r²SCAN+SOC predicts that HfCu4Zn4 in I4/mmm (remark: doubtful: it includes the strain energy of another functional's geometry) has a formation energy of -0.1 eV per atom.
PET-OMat-S (machine-learned potential) gives NbSnS3Se in Ima2 a formation energy of -0.6 eV per atom.
BEEF-vdW predicts that La4InSnGe4 in P4/m, #83 has a formation energy of -0.8 eV per atom.
PBEsol predicts that ordered AgInS1.5Te0.5 in C2, #5 has a formation energy of -0.4 eV per atom.
PBEsol predicts that Pd2Ge2SeS in P21 has a formation energy of -0.5 eV per atom.
r2SCAN predicts that LaFe in R-3m, #166 (remark: doubtful: it relaxed to a cell whose proportions differ from the given one's by over 8%) has a formation energy of 0.2 eV per atom.
r2SCAN gives SrMg3La2 in P4/mmm a formation energy of -0.1 eV per atom.
r2SCAN predicts that MgIr2In in Fm-3m, #225 has a formation energy of -0.3 eV per atom.
SevenNet-l3i5 (machine-learned potential) predicts that In6P5As in C2, #5 has a formation energy of -0.2 eV per atom.
r2SCAN predicts that ordered CaPb2Te0.5Se1.5S in Pmm2, #25 has a formation energy of -1.2 eV per atom.
r²SCAN+rVV10 gives La3IrO7 in Cmcm, #63 (remark: doubtful: it includes the strain energy of another functional's geometry) a formation energy of -2.9 eV per atom.
PBEsol predicts that Tl2CdSe2 in Pbam, #55 has a formation energy of -0.3 eV per atom.
WC gives Nb2Sn3 in Cmce, #64 (remark: doubtful: it includes the strain energy of another functional's geometry) a formation energy of -0.1 eV per atom.
r2SCAN predicts that CdGa5Al5O16 in Cm, #8 has a formation energy of -2.6 eV per atom.
PET-MAD-S 1.6 (machine-learned potential) gives Zr3RhPd2Al3 in P-62m (remark: doubtful: it relaxed to a cell whose proportions differ from the given one's by over 8%) a formation energy of -0.8 eV per atom.
PBEsol predicts that SrAuP in I-4m2, #119 has a formation energy of -0.9 eV per atom.
PET-OMat-S (machine-learned potential) predicts that ordered Co2AlSi1.5Ge0.5 in Cm, #8 has a formation energy of -0.5 eV per atom.
PET-OMat-S (machine-learned potential) predicts that Hf2Mo2C3 in C2/m has a formation energy of -0.6 eV per atom.
MS0 gives MoPt2Si3 in Pmc21, #26 a formation energy of -0.5 eV per atom.
PBEsol gives LaRhNiAl2 in P4/nmm, #129 a formation energy of -0.7 eV per atom.
OFR2 predicts that Ca6CuPtAu in P312, #149 (remark: doubtful: it includes the strain energy of another functional's geometry) has a formation energy of -0.4 eV per atom.
r²SCAN+D3(BJ) predicts that W2IrRh in I4/mmm, #139 has a formation energy of -0.2 eV per atom.
r2SCAN gives LaIn2S4 in Cmmm, #65 a formation energy of -1.2 eV per atom.
r²SCAN+SOC predicts that HgZn2S2Se in P3m1, #156 (remark: doubtful: it includes the strain energy of another functional's geometry) has a formation energy of -0.7 eV per atom.